SnPtSe₄, neutral Sn monovacancy in a sheet, in-plane strain εxx = εyy = -2%, 36 atoms per cell by DFT-HSE06 → calculated largest gap near EF 0.525 eV, calculated E_gap (HOMO-LUMO) 0.525 eV
W₃MoSe₆Te₂ [#6] by MS2 → calculated largest gap near EF 0.831 eV, calculated E_gap (HOMO-LUMO) 0.831 eV
germanium nitride [#220] by HSE06@PBE → calculated largest gap near EF 3.364 eV, calculated E_gap (HOMO-LUMO) 3.364 eV
GeSi2N4 [R3m] by HSE06@PBE → calculated largest gap near EF 3.755 eV, calculated E_gap (HOMO-LUMO) 3.755 eV